First-principles data

Q: What does DFT (r2SCAN) give for Hf4ZrN5 (R-3m) (+2% biaxial strain in the (010) plane)?
A: The density of states within about 0.2 eV of the Fermi energy is 0.299 states/eV per atom.

Task: estimate the DFT-PBE result for BePtS3 (Cmcm) (at 4 GPa) (remark: doubtful).
Answer: density of states within about 0.2 eV of the Fermi energy 0.089 states/eV per atom

Q: What does DFT (r2SCAN) give for IrNi3GeSi3 (Pm)?
A: The density of states within about 0.2 eV of the Fermi energy is 0.256 states/eV per atom.

Task: estimate the DFT-PBEsol result for a sheet of NbWSe4 (biaxial strain ε∥ = +0.5%).
Answer: density of states within about 0.2 eV of the Fermi energy 0.572 states/eV per atom, strain energy 0.391 meV per atom and average in-plane stress σ2D (+ tensile, − compressive) 0.610 N/m

Q: What does DFT-PBE give for a sheet of TiReS4?
A: The density of states within about 0.2 eV of the Fermi energy is 0.306 states/eV per atom.

Task: estimate the LAK result for ScGaAl2As4 (I4/mmm) (fixed ScInAl2As4 cell).
Answer: density of states within about 0.2 eV of the Fermi energy 0.370 states/eV per atom

Task: estimate the DFT-PBEsol result for Hf2ZrMoN4 (P3m1) (+2.4% uniaxial strain along [11-20]).
Answer: density of states within about 0.2 eV of the Fermi energy 0.376 states/eV per atom, strain energy 6.671 meV per atom and uniaxial tensile stress (negative in compression) 8.361 GPa

Task: estimate the PW91 result for rock-salt ScN (Fm-3m).
Answer: density of states within about 0.2 eV of the Fermi energy 0.022 states/eV per atom